| compound | space group | case | functional | remark | result |
|---|---|---|---|---|---|
| Ag1 Cu1 Ge1 Te4 Zn1 | I-4, no. 82 | - | PET-MAD-S 1.6 (machine-learned potential) | without LO-TO splitting | highest optical phonon frequency at Γ 215 cm-1 |
| Al4 As4 Ga2 N1 P1 | Cm, no. 8 | strained +1.5% in shear between [001] and [010] | r²SCAN | - | energy difference ΔE with respect to the unstrained lattice 0.804 meV per atom; shear stress 0.860 GPa |
| Ge2 Nb1 Sb2 Zr1 | P4mm, no. 99 | - | rev-vdW-DF2 | - | V/N 20 Å³/atom |
| Ag3 K1 Na2 P1 Sb1 | R3m, no. 160 | - | GGA-PBEsol | - | conduction-band effective mass 0.21 m_e |
| Au1 K2 Na1 O1 | P4/mmm, no. 123 | - | MACE-MPA-0 (machine-learned potential) | - | lowest optical-branch frequency at the BZ center (negative for an imaginary mode) 30.46 cm-1 |
| Ga1 In2 P3 | P3m1, no. 156 | (0001) plane strained biaxially by -1.5% | PBEsol+D3(BJ) | - | energy difference ΔE with respect to the unstrained lattice 5.487 meV per atom; avg. in-plane stress (+ = tension) -2.435 GPa |
| Ge1 La3 | Pm-3m, no. 221 | - | PET-MAD-S 1.6 (machine-learned potential) | - | V/N 29 Å³/atom |
| Ca1 Mg1 O6 Sc1 W1 | Cm, no. 8 | - | r²SCAN | without LO-TO splitting | highest optical phonon frequency at Γ 789 cm-1 |